When a (001) film of PbSe (about 9 Å thick) is calculated with HSE06, the electron affinity is 3.51 eV. When the point defect Si_Bi in a sheet of BiSbTe3 (dopant: Si, 12.5%) is calculated with PBEsol+D3(BJ) (remark: doubtful), the total magnetization of the cell is 0.428 μ_B and the largest on-site spin moment is 0.052 μ_B. When the (100) surface of GaPO4 in I-4 (7.4 Å film) is calculated with MACE-MPA-0 (machine-learned potential), the γ_surf is 0.87 J/m2. When AuIn4 in Ccce is calculated with PBEsol, the length of lattice vector a is 6.264 Å, the unit cell dimension b is 12.07 Å, the cell length c is 6.377 Å, the density is 9.037 g/cm3, the mean nearest-neighbour distance is 2.830 Å and the shortest interatomic distance is 2.830 Å. We ran PBEsol on the point defect V_O (q = 0) (site 2 of 5) in silicon(IV) oxide (SiO2) in C2 (supercell size: 36 atoms) and found that its computed widest gap in the density of states around EF is 4.684 eV and its computed energy gap between occupied and unoccupied states is 4.684 eV. Experiment gives undoped SiO2 (phase not stated) a band gap of 9.0 eV (indirect). When Sc2Ga2AlN5 in R-3m is calculated with rSCAN, the computed widest gap in the density of states around EF is 1.618 eV and the computed energy gap between occupied and unoccupied states is 1.618 eV. We ran PBEsol on the (110) surface of LiZn in Pm-3m (8.6 Å film) and found that its electronic density of states near the Fermi level (within about 0.2 eV) is 0.482 states/eV per atom. When epsilon-iron monosilicide in P213 is calculated with PBE, the formation energy from the elements is -0.51 eV per atom. In experiments on it, the formation enthalpy is -78.9 kJ/mol (298 K). When CsRbSnI6 in F-43m is calculated with revTPSS (remark: doubtful), the harmonic average of the effective mass of holes over crystal directions is 0.909 m_0. When the point defect V_Zn (q = 0) in Hg2ZnSTe2 in Imm2 (vs. pure elements, 30 atoms/cell) is calculated with PBEsol (remark: doubtful), the formation energy is 2.01 eV. We ran TPSS on LiSrSb in Pnma and found that its computed electronic band gap is 0.62 eV. When a neutral Cl-on-As antisite in Ca3AsCl3 in Pm-3m (28-atom cell, from the pure elements) is calculated with LDA, the formation energy is 0.72 eV. We ran PBEsol on hexagonal diamond elemental tin (0001) (11.3-Å-thick slab passivated with hydrogen) and found that its E_vac − EF is 4.46 eV. We ran RPBE on the point defect Ge_P in hexagonal trisodium phosphide in P63/mmc (sublattice concentration 1/6) and found that its total magnetization of the cell is 1 μ_B and its largest on-site spin moment is 0.223 μ_B. We ran PBE+D3(BJ) on the point defect Vac_V (q = 0) in MoVS4 in P-6m2 (supercell size: 24 atoms) and found that its average outward breathing displacement of the defect's nearest neighbours is 0.073 Å and its max. displacement of host atoms is 0.088 Å. We ran PBE on Ru2IrAg in Pmmm and found that its formation energy from the elements is 0.36 eV per atom.